Simulation summary

We ran TM on Se at the S position (SeS) (site 2 of 2) in scandium sesquisulfide (Sc₂S₃) (space group Fddd, #70) (site fraction 1/24) (remark: doubtful: it includes the strain energy of another functional's geometry) and found that its substitution energy is 0.51 eV.
When Cl substituting for Se (site 2 of 2) in Pb7S4Se3 (space group C2/m) (1 in 9) is calculated with hybrid DFT (HSE06), the substitution energy is -0.15 eV.
When Ga at the Ge position (GaGe) in Zr₂Hf₃Ge₃ (space group P6₃/mcm, #193) (site fraction 1/12) is calculated with rev-vdW-DF2 (remark: doubtful: it includes the strain energy of another functional's geometry), the substitution energy is 0.50 eV.
When Sr substituting for Mg in MgB4 (space group Pnma) (1 in 8) is calculated with hybrid DFT (HSE06) (remark: doubtful: it includes the strain energy of another functional's geometry), the substitution energy is 0.54 eV.
We ran DFT (LDA) on Ir at the Si position (IrSi) in fluorite-type cobalt disilicide (space group Fm-3m, #225) (site fraction 1/32) (remark: doubtful) and found that its substitution energy is 1.15 eV.
We ran hybrid DFT (HSE06) on Zr substituting for Nb in Li3LaNb4O12 (space group Im-3) (1 in 8) and found that its substitution energy is -2.49 eV.
When P at the O position (PO) (site 1 of 3) in Hf₃Ba₂O₈ (space group C2/m, #12) (site fraction 1/16) is calculated with hybrid DFT (HSE06), the substitution energy is 6.47 eV.
We ran DFT-PBEsol on Ni at the Pt position (NiPt) in Pd₂PtGe₄ (space group R-3m, #166) (site fraction 1/4) and found that its substitution energy is 0.60 eV.
When Sb at the Se position (SbSe) in 2H-niobium(IV) selenide (site fraction 1/36) is calculated with rev-vdW-DF2 (remark: doubtful: it includes the strain energy of another functional's geometry), the substitution energy is 1.85 eV.
When Ga at the Si position (GaSi) (site 2 of 2) in TiW₂Si₂C₅ (space group P3m1, #156) (site fraction 1/8) is calculated with DFT-PBEsol, the substitution energy is 0.91 eV.
We ran DFT-PBEsol on Ni substituting for Si in Sc5Si3 (space group P63/mcm) (1 in 12) and found that its substitution energy is 1.70 eV.
We ran DFT-PBEsol on Ti at the Nb position (TiNb) (next to 1 As and 5 P) in ordered NbAs₀.₅P₀.₅ (space group Pc, #7) (site fraction 1/16) (remark: doubtful) and found that its substitution energy is 0.07 eV.
When In substituting for Mg in MgRhSb (space group F-43m) (1 in 8) is calculated with DFT-PBEsol, the substitution energy is 0.40 eV.
When Si substituting for Pt in Ti3Pt (space group Pm-3n) (1 in 8) is calculated with PET-OMAD-S (machine-learned potential), the substitution energy is 0.66 eV.
When Ga substituting for Si (site 1 of 4) in TiSi2C3 (space group Cm) (1 in 16) is calculated with DFT (r2SCAN), the substitution energy is 2.31 eV.
We ran r2SCAN+rVV10 on Ag substituting for Rh in IrRhZnAl (space group F-43m) (1 in 8) (remark: doubtful) and found that its substitution energy is 1.42 eV.
We ran DFT-PBEsol on Ir at the Si position (IrSi) in C54-titanium disilicide (site fraction 1/24) and found that its substitution energy is 1.15 eV.
We ran hybrid DFT (HSE06) on Ru substituting for Sr in cubic perovskite SrFeO3 (space group Pm-3m) (1 in 8) (remark: doubtful: it includes the strain energy of another functional's geometry) and found that its substitution energy is 5.18 eV.
We ran DFT (r2SCAN) on Sb substituting for S (next to 2 Sn and 1 Zr) in a sheet of ZrSnS2Te2 (1 in 12) and found that its substitution energy is 1.69 eV.
When Mn substituting for Ir in NbIr (space group P4/mmm) (1 in 16) is calculated with SevenNet-0 (machine-learned potential), the substitution energy is 1.56 eV.
When Si substituting for Ga in La4GaSn3 (space group Pmm2) (1 in 4) is calculated with DFT-PBEsol, the substitution energy is -0.17 eV.
We ran DFT (r2SCAN) on I substituting for Te in InTe (space group Fm-3m) (1 in 16) (remark: doubtful) and found that its substitution energy is 0.13 eV.
We ran mBEEF on Si at the P position (SiP) (next to 1 Nb and 5 Ta) in ordered Ta₀.₅Nb₀.₅P (space group Pc, #7) (site fraction 1/16) (remark: doubtful: it includes the strain energy of another functional's geometry) and found that its substitution energy is 1.71 eV.
When Pb at the Sn position (PbSn) (site 1 of 2) in Sn₂ZnMgAs₄ (space group I-4, #82) (site fraction 1/10) is calculated with MS2 (remark: doubtful: it includes the strain energy of another functional's geometry), the substitution energy is 0.78 eV.
We ran optB88-vdW on I substituting for Te (site 3 of 3) in Ag3VTe4 (space group Pmn21) (1 in 16) (remark: doubtful: it includes the strain energy of another functional's geometry) and found that its substitution energy is -0.62 eV.
When vanadium at the Mn position (site 1 of 3) in GaMn (space group R-3m, #166) (site fraction 1/13) is calculated with DFT-PBEsol (remark: doubtful), the substitution energy is -0.49 eV.
We ran DFT (r2SCAN) on Tl at the In position (TlIn) (site 2 of 2) in InGd₃O₆ (space group R-3, #148) (site fraction 1/4) and found that its substitution energy is 2.72 eV.
When Te substituting for S (site 4 of 4) in AgS2 (space group Cc) (1 in 24) is calculated with DFT (r2SCAN), the substitution energy is 0.42 eV.
We ran DFT (LDA) on In substituting for Pb in PbBiO2F (space group P21/m) (1 in 6) (remark: doubtful: it includes the strain energy of another functional's geometry) and found that its substitution energy is 0.60 eV.
When Sb at the As position (SbAs) in InB₂P₂As (space group P3m1, #156) (site fraction 1/4) is calculated with r2SCAN+SOC, the substitution energy is 0.77 eV.
When Au at the Ag position (AuAg) (10-fold site) in AgSrO₂ (space group C2/m, #12) (site fraction 1/6) is calculated with DFT-PBEsol, the substitution energy is 0.05 eV.
When Pb substituting for Tl in TlBiSSe (space group R3m) (1 in 7) is calculated with AM05 (remark: doubtful: it includes the strain energy of another functional's geometry), the substitution energy is 0.57 eV.